Computed values

Fe₄PtNi in P6/mmm, (0001) in-plane biaxial strain of +2%, no out-of-plane cell relaxation
functional: PBEsol
net magnetization: 1.52 μ_B/atom

KU₂Te₆ in Immm
functional: LDA
net magnetization: 0.41 μ_B/atom

TiMnPdCd in Pmmm, +1.5% biaxial strain in the (010) plane
functional: LDA
remark: doubtful
net magnetization: 0.28 μ_B/atom

TaCo4Ge5 in P4/mmm
functional: HSE06
net magnetization: 0.42 μ_B/atom

TiMoTaO₆ in P-31c, uniaxial strain ε = +1.5% along [11-20]
functional: PBEsol
net magnetization: 0.33 μ_B/atom

CoSnCl₆ in R-3
functional: HSE06
net magnetization: 0.38 μ_B/atom

SmCoGa in P4/nmm
functional: PBEsol
net magnetization: 1.99 μ_B/atom

BaCoO₂H in P4/mmm
functional: r2SCAN
net magnetization: 0.53 μ_B/atom

Cu₂CrCl₆ in R3, same cell size and shape as Cu₂MoCl₆
functional: vdW-DF2
net magnetization: 0.22 μ_B/atom

RhCo₂Ni in Pmm2, (001)-plane biaxial strain: -0.75%
functional: PBEsol
net magnetization: 1.17 μ_B/atom

WCo₆ in I4/mmm
functional: PBEsol
net magnetization: 1.21 μ_B/atom

Mn3Pt2PdNi6 in Pmm2
functional: HSE06
net magnetization: 1.44 μ_B/atom

MnC₂N₂S₂ in C2/m, UUD spin structure
functional: MGGAC
net magnetization: 0.24 μ_B/atom

FePd2Zn in I4/mmm, spins up-up-down-down
functional: rVV10
net magnetization: 0.00 μ_B/atom

P3-NaVS₂, ε = +2% along [11-20], all other strain components zero
functional: PBEsol
remark: not the ground state
net magnetization: 0.50 μ_B/atom

BaCo₂Si in P6₃/mmc, (0001)-plane biaxial strain: -1.2%
functional: HSE06
net magnetization: 0.84 μ_B/atom

NpI₃ in P6₃/m
functional: LDA
remark: not the ground state
net magnetization: 1.00 μ_B/atom

CrPb₂ in P6₂22
functional: PBEsol
net magnetization: 1.35 μ_B/atom

Ni₃Ag in I4/mmm
functional: r2SCAN
net magnetization: 0.45 μ_B/atom

ZrNiAl-type ErAgSn
functional: PBEsol
net magnetization: 0.85 μ_B/atom

IrF4 in Fdd2, +1% biaxial strain in the (100) plane
functional: LDA
net magnetization: 0.20 μ_B/atom

Cu₄MnTe₄ in I-42m
functional: PBEsol
net magnetization: 0.35 μ_B/atom

SnVS3Se in Pm
functional: HSE06
net magnetization: 0.17 μ_B/atom

LiLa₂FeO₆ in R-3, ε = +1.5% along [0001], all other strain components zero
functional: WC
remark: not the ground state
net magnetization: 0.30 μ_B/atom

hexagonal MnFeGe, uniaxial strain ε = +1% along [1-100]
functional: r2SCAN
net magnetization: 1.77 μ_B/atom

Pb₄Fe₃O₈Cl in P4/mmm, pressure: 3 GPa
functional: HSE06
net magnetization: 0.94 μ_B/atom

Mn₃Ir₄Ga in Pmmm, (001)-plane biaxial strain: -1.6%
functional: PBEsol
remark: doubtful
net magnetization: 0.42 μ_B/atom

SrEu₃Mg₄ in P4/mmm
functional: HSE06
net magnetization: 2.82 μ_B/atom

Heusler MnCo₂Si in Fm-3m, (111)-plane biaxial strain: +1%
functional: HSE06
net magnetization: 1.26 μ_B/atom
expt.: unstrained MnCo2Si (Fm-3m): saturation moment per atom = 1.27 μB

C₄H₁₆Cl₄FeN₂ in P2₁/c
functional: LDA+U
net magnetization: 0.15 μ_B/atom

Mn₂Co₄AlGe in P4/mmm
functional: WC
net magnetization: 1.13 μ_B/atom

C₈H₂₀AsLiO₄ in C2/c, pressure: 12 GPa
functional: rVV10
net magnetization: 0.06 μ_B/atom